DFT results

r²SCAN gives orthorhombic intermetallic ScMg2Zr4 (Cmmm, #65) a mean Bader charge (Sc) of 0.96 e, a mean Bader charge (Mg) of 0.39 e and a mean Bader charge (Zr) of -0.43 e.
r²SCAN gives monoclinic lithium strontium zirconium sulfide (Li2Sr2ZrS5) (C2/m, #12) a mean Bader charge (Li) of 0.88 e, a mean Bader charge (Sr) of 1.54 e, a mean Bader charge (Zr) of 2.23 e and a mean Bader charge (S) of -1.42 e.
r²SCAN gives tetragonal lanthanum nickel germanide (LaNi4Ge2) (I4/mcm, #140) a mean Bader charge (La) of 1.38 e, a mean Bader charge (Ni) of -0.25 e and a mean Bader charge (Ge) of -0.19 e.
r²SCAN+rVV10 gives triclinic C15H18N2O4S (P-1, #2) a mean Bader charge (C) of 0.20 e, a mean Bader charge (H) of 0.10 e, a mean Bader charge (O) of -1.31 e, a mean Bader charge (N) of -1.35 e and a mean Bader charge (S) of 3.17 e.
r²SCAN predicts that monoclinic actinium platinum silicide (Ac3Pt4Si2) (C2/m, #12) has a mean Bader charge (Ac) of 1.80 e, a mean Bader charge (Pt) of -1.52 e and a mean Bader charge (Si) of 0.33 e.
r²SCAN predicts that monoclinic intermetallic Pd8Au2Al (C2/m, #12) has a mean Bader charge (Pd) of -0.19 e, a mean Bader charge (Au) of -0.14 e and a mean Bader charge (Al) of 1.83 e.
r²SCAN+rVV10 gives Rb2CeNp2S6 (C2/m) a mean Bader charge (Rb) of 0.82 e, a mean Bader charge (Ce) of 1.93 e, a mean Bader charge (Np) of 1.94 e and a mean Bader charge (S) of -1.24 e.
r²SCAN gives tetragonal intermetallic Ca2Zn4Ga3Al (P-4m2, #115) a mean Bader charge (Ca) of 1.39 e, a mean Bader charge (Zn) of -0.51 e, a mean Bader charge (Ga) of -0.53 e and a mean Bader charge (Al) of 0.84 e.
r²SCAN+rVV10 predicts that monoclinic lithium actinium tin selenide (LiAcSnSe3) (P2_1/m, #11) has a mean Bader charge (Li) of 0.87 e, a mean Bader charge (Ac) of 1.99 e, a mean Bader charge (Sn) of 0.96 e and a mean Bader charge (Se) of -1.27 e.
r²SCAN gives trigonal ordered LiBr0.5Cl0.5 (P3m1, #156) a mean Bader charge (Li) of 0.90 e, a mean Bader charge (Br) of -0.89 e and a mean Bader charge (Cl) of -0.91 e.
r²SCAN gives trigonal lanthanum cobalt tin sulfide (La6CoSn2S14) (P3, #143) a mean Bader charge (La) of 1.96 e, a mean Bader charge (Co) of 0.97 e, a mean Bader charge (Sn) of 1.60 e and a mean Bader charge (S) of -1.14 e.
r²SCAN gives orthorhombic intermetallic La5Ir6In11 (Cmmm, #65) a mean Bader charge (La) of 1.49 e, a mean Bader charge (Ir) of -1.38 e and a mean Bader charge (In) of 0.07 e.
r²SCAN+U predicts that orthorhombic strontium titanium oxide (Sr2Ti2O5) (Pbam, #55) has a mean Bader charge (Sr) of 1.58 e, a mean Bader charge (Ti) of 1.91 e and a mean Bader charge (O) of -1.40 e.
r²SCAN gives Li3Tm3ZrS8 (R-3m) a mean Bader charge (Li) of 0.91 e, a mean Bader charge (Tm) of 1.97 e, a mean Bader charge (Zr) of 2.23 e and a mean Bader charge (S) of -1.36 e.
r²SCAN predicts that Cd2Ge7O16 (P-4b2) has a mean Bader charge (Cd) of 1.44 e, a mean Bader charge (Ge) of 2.53 e and a mean Bader charge (O) of -1.29 e.
r²SCAN gives hollandite BaRu6O12 (P4/n, #85) a mean Bader charge (Ba) of 1.68 e, a mean Bader charge (Ru) of 1.74 e and a mean Bader charge (O) of -1.01 e.
r²SCAN predicts that Ca2Ag2Ge (C2/m) has a mean Bader charge (Ca) of 1.38 e, a mean Bader charge (Ag) of -0.93 e and a mean Bader charge (Ge) of -0.91 e.
r²SCAN gives monoclinic Sr2ZnPoO6 (C2/m, #12) a mean Bader charge (Sr) of 1.64 e, a mean Bader charge (Zn) of 1.44 e, a mean Bader charge (Po) of 2.94 e and a mean Bader charge (O) of -1.28 e.
r²SCAN+rVV10 predicts that hexagonal molybdenum disulphide (MoS2) (P-6m2, #187) has a mean Bader charge (Mo) of 1.31 e and a mean Bader charge (S) of -0.66 e.
r²SCAN+U predicts that K2NaPuF8 (I4/mmm) has a mean Bader charge (K) of 0.90 e, a mean Bader charge (Na) of 0.92 e, a mean Bader charge (Pu) of 2.98 e and a mean Bader charge (F) of -0.71 e.
r²SCAN+rVV10 gives tetragonal Rb2TeBr2Cl4 (I4/m, #87) a mean Bader charge (Rb) of 0.88 e, a mean Bader charge (Te) of 1.69 e, a mean Bader charge (Br) of -0.52 e and a mean Bader charge (Cl) of -0.60 e.
r²SCAN gives cubic magnesium nickel rhodium germanide (MgNiRhGe) (F-43m, #216) a mean Bader charge (Mg) of 1.61 e, a mean Bader charge (Ni) of -0.40 e, a mean Bader charge (Rh) of -1.14 e and a mean Bader charge (Ge) of -0.07 e.
r²SCAN gives rhombohedral intermetallic Ba2Cu12Zn5 (R-3m, #166) a mean Bader charge (Ba) of 1.17 e, a mean Bader charge (Cu) of -0.22 e and a mean Bader charge (Zn) of 0.07 e.
r²SCAN gives monoclinic calcium platinum arsenide (Ca2Pt6As) (C2/m, #12) a mean Bader charge (Ca) of 1.43 e, a mean Bader charge (Pt) of -0.52 e and a mean Bader charge (As) of 0.27 e.